DFT results

Compound & Symmetry & System & Theory & Remark & Result \\
\hline
gaseous RuBr(CO)4 & - & name: bromotetracarbonylruthenium & ωB97X-D3(BJ) & - & net atomic charge of ruthenium in the Hirshfeld scheme 0.26 e; net atomic charge of bromine in the Hirshfeld scheme -0.29 e; min. signed Hirshfeld charge on one CO ligand -0.03 e; highest net charge on an individual carbonyl ligand from Hirshfeld population analysis 0.03 e; Hirshfeld spin population on the Ru atom 0.61; Hirshfeld spin population on the Br atom 0.09 \\
monoclinic IGZO & P2/m & Li–vacancy defect pair ($\mathrm{Li_{Zn}}$–$\mathrm{V_{O}}$), with its cations ordered, on the O site with 3 In + 1 Zn neighbours at a mean 2.12 Å, net spin 0 μB at charge +1 and 1 μB at charge 0, in a metastable form at charge +1 & HSE & one charge is never the lowest (negative U); such barriers missed their lab check, and real ones can be far lower & classical barrier to hole trapping by the defect in charge state 0, from configuration-coordinate curves 0.93 eV \\
gaseous Ta(NtBu)F2⁺ & - & singlet, cation of: (tert-butylimido)difluorotantalum & ωB97X-D3(BJ) & - & net atomic charge of tantalum in the Hirshfeld scheme 1.26 e; net charge on the tert-butylimido ligand from Hirshfeld population analysis 0.06 e; Hirshfeld net atomic charge on each fluorine -0.16 e \\
clean (010)-oriented NiSi surface (Pnma convention, b shorter than a and c) & - & surface Ni atom (bonded to H and 4 Si; 0.1 Å above the adsorbate-free surface's top heavy atom) beside intact adsorbed SiH3Cl, coverage 0.89 per nm² & r2SCAN+rVV10 & the thin slab distorts; the surface is metastable, as it has a lower form; partly dissociated, with a bond stretched by over 18%; at best metastable, as a reacted form is lower & length of the Ni–H bond 1.80 Å; smallest bonded Ni–Si distance 2.23 Å; longest Ni–Si bond 2.38 Å \\
Si(111) whose top-layer Si atoms each carry one Cl & - & etch step (*Si)SiCl3 + HCl(g) → *SiH + SiCl4(g) (HCl breaking the last Si-Si back bond; once the site has reacted with 2 HCl), 1.15 nm² cell & r2SCAN+rVV10 & not checked against measurements; includes the strain of a crowded layer & reactant adsorption energy before reaction (negative means binding) -0.16 eV; net reaction energy including product desorption, relative to the separated reactants -2.83 eV \\
bare TiN(100) & - & reaction MoO2Cl2 → MoO2Cl* + Cl* at a full inhibitor layer of ethanethiol (bound by EtSH → C2H5S* + ½ H2; 5.0 per nm²), less one molecule per cell,, 1.78 nm² cell & r2SCAN+rVV10 & not checked against measurements; its electronic state is in doubt; other bonds change too; the inhibitors move aside, over an unknown barrier & reaction energy from the separated reactants to the adsorbed products -3.03 eV \\
reaction Nb(CH3)3Cl2(g) + 7 SiH4(g) → NbSi2(s) + 3 SiH3CH3(g) + 2 SiH3Cl(g) + 13/2 H2(g) & - & - & RPBE//rev-vdW-DF2 & this method missed its lab check, putting depositions too far uphill & reaction energy from total electronic energies -3.44 eV; ΔG$_{rxn}$ (200 °C, each gas at 1 bar) -5.22 eV; ΔG$_{rxn}$ (300 °C, each gas at 1 bar) -5.57 eV; ΔG$_{rxn}$ (400 °C, each gas at 1 bar) -5.93 eV \\
a-SiO$_{2}$ with a surface OH coverage of 4.1 per nm² & - & reaction WF6 → WF5* + F* at a full inhibitor layer of bis(dimethylamino)dimethylsilane (bound by SiMe2(NMe2)2 + H* → SiC4H12N* + C2H7N; 2.1 per nm²), 1.45 nm² cell & r2SCAN+rVV10 & an unconfirmed saddle; one patch of a glass that a learned potential made; the slab has a lower form & transition-state Bader charge of the reacting Si atom 3.34 e; transition-state Bader charge of the reacting O atom -1.17 e; transition-state Bader charge of the reacting W atom 3.44 e; transition-state Bader charge of the reacting F atom -0.82 e \\
the aqueous cleavage of the Ga-O bond of GaF2(H2O)-OGa(OH)2(H2O) (a cluster model of Ga2O3) by acid hydrolysis with H3O⁺ & - & 3 further explicit waters, etchant at 1 mol/L, hydrolysis & PBE0-D3(BJ)/SMD//B3LYP-D4 & this method missed its lab check; the metal has fewer neighbors than in many solids, so may react far more easily than its film; the metal may hold too few waters; ωB97M-V's barriers on metals are below measured ones; forms with a further bridge, which can be much lower, were left out & Gibbs free energy of activation ΔG‡ at 25 °C for the greatest climb from the reactants or any previously reached minimum 32.0 kJ/mol; log10 k (Eyring, per bond, k in s⁻¹, 25 °C, 1 M etchant) 7.2 \\
polar orthorhombic (Pca21) Hf0.5Zr0.5O2 with Al on 6.25% of the cation sites and compensating vacancies on 1.56% of the O sites & - & (001) film at -2% biaxial strain, one quasi-random Hf15Zr15Al2O63 cell, uniform polarization reversal with oxygen crossing the cation planes, through Pbcm & r²SCAN & not checked against measurements & ΔE$_{sw}$ (switching barrier) 133.0 meV per formula unit; energy of the switched state referenced to the as-built state, dopants staying on the same sites 14.0 meV per formula unit; c-axis spontaneous polarization, half the polarization change on switching 71.5 μC/cm2 \\
zinc-blende GaAs & F-43m & As on Ga's site, net spin 0 μB at charge +2 and 1 μB at charge +1 & r2SCAN + one-dimensional multiphonon theory with HSE06 coupling & other routes probably dominate; depends on where the coupling is taken; such values missed their lab check badly, and real capture can be far faster & σ$_{p}$ (direct multiphonon, 300 K, q = +1) 9.2e-18 cm² \\
gaseous HfEt(NMe2)3⁺ & - & doublet, rearranged, cation of: tris(dimethylamido)(ethyl)hafnium & ωB97X-D3(BJ) & - & net atomic charge of hafnium in the Hirshfeld scheme 0.71 e; Hirshfeld spin population on the Hf atom -0.01 \\
Al-doped brookite TiO$_{2}$ (2 Al on Ti sites and 1 oxygen vacancy per 8 f.u.) & - & lowest arrangement found, stress-free & GGA-PBEsol & the same calculation in r2SCAN+rVV10 missed its lab check; a lower form of the rutile cell exists; a lower form of the brookite cell exists; these methods wrongly put other TiO2 phases below rutile; the brookite cell's phonons weren't tested & total energy with respect to the rutile phase -44.0 meV per formula unit \\
amorphous oxide with a metal composition of In:Ga:Zn = 2:1:1 & - & metal atom (of those within 4 Å) whose 1s level changes most at an O vacancy (charge +2) & LAK ΔSCF on r2SCAN geometries & not checked against measurements; a learned potential made the glass; without the cell's charged background, about 0.2 eV higher per unit of positive charge; some sites include a lasting rearrangement of the glass & avg. ΔBE(Ga 2p) (4 Ga sites, vs. mean Ga BE of the defect-free film) 0.42 eV; Ga 2p XPS binding-energy shift from the element's average in the defect-free film (lowest of 4 sites occupied by Ga) -0.16 eV; maximum ΔE$_{B}$(Ga 2p) over 4 Ga-occupied sites, referenced to the mean for Ga in the defect-free film 0.96 eV; avg. ΔBE(In 3d) (13 In sites, vs. mean In BE of the defect-free film) 0.43 eV; In 3d XPS binding-energy shift from the element's average in the defect-free film (lowest of 13 sites occupied by In) -0.81 eV; maximum ΔE$_{B}$(In 3d) over 13 In-occupied sites, referenced to the mean for In in the defect-free film 0.81 eV \\
the gas-phase dissociative electron attachment e⁻ + GeHF3 → GeHF2⁻ + F & - & - & B2GP-PLYP-D3(BJ)//ωB97X-D3(BJ) & not checked against measurements & thermochemical threshold E$_{th}$(0 K) 2.89 eV \\
amorphous oxide with a metal composition of In:Ga:Zn = 2:2:1 & - & In atom (bonded to 5 O at 2.04 to 2.28 Å), defect-free, quenched sample 4 & HSE06 on r2SCAN geometries & such values missed their lab check, which had only other elements; a learned potential made the glass & ¹¹⁵In quadrupolar coupling constant C_Q -231 MHz \\